{"formula": "Sn3HfS8", "sg": "P4/mmm", "case": "under 5 GPa", "xc": "PBE", "average DOS within approximately ±0.4 eV of the Fermi level [states/eV per atom]": 0.598}
{"formula": "ordered Ti1.5Hf1.5AlC2", "sg": "P-3m1", "xc": "rSCAN", "average DOS within approximately ±0.4 eV of the Fermi level [states/eV per atom]": 0.258}